* ScCoH<sub>3</sub> (Cmcm, no. 63), (100) surface plane, 3.4 Å slab: DFT (LDA) γ<sub>surf</sub> 1.84 J/m2
* Ir<sub>4</sub>Rh<sub>5</sub> (I4/mmm, no. 139): SCAN+rVV10 average DOS within approximately ±0.4 eV of the Fermi level 1.040 states/eV per atom
* Al4As4GaInP2 (C2/m): DFT (r2SCAN) cell volume per atom 18.4 A^3/atom
* Cd<sub>2</sub>ZnS<sub>3</sub> (Cc, no. 9): PET-OMat-S (machine-learned potential) formation enthalpy -0.70 eV/atom
* W<sub>5</sub>Mo<sub>7</sub> (P2/m, no. 10): DFT (r2SCAN) lattice constant a 5.465 Å, lattice constant b 4.467 Å, c-axis length 7.745 Å
* Pt<sub>3</sub>Cu<sub>4</sub> (R3, no. 146): EAM (force field) bulk elastic modulus 177 GPa
* IrCuO<sub>4</sub> (I4<sub>1</sub>md, no. 109): DFT-PBEsol average DOS within approximately ±0.4 eV of the Fermi level 0.597 states/eV per atom
* Ca3Cu4Si2 (C2/m), (010) surface, 6.0 Å film: PET-OMat-S (machine-learned potential) γ<sub>surf</sub> 0.99 J/m2